Formula & Symmetry & Case & Method & Remark & Surface energy [J/m²] \\
\hline
FrHPo & Amm2 & (010)-oriented surface, 9.4 Å film & mBEEF & doubtful: it includes the strain energy of another functional's geometry & 0.16 \\
zirconium palladium silicide (ZrPdSi) & P-62m & (10-10)-oriented surface, 22.8 Å film & MS1 & doubtful: it includes the strain energy of another functional's geometry & 2.33 \\
intermetallic YScPd & Pnma & (001)-oriented surface, 16.6 Å film & MS1 & doubtful: it includes the strain energy of another functional's geometry & 1.22 \\
lanthanum arsenide (LaAs2) & P21/c & (010)-oriented surface, 6.8 Å film & PET-MAD-S 1.6+D3(BJ) (machine-learned potential) & - & 0.84 \\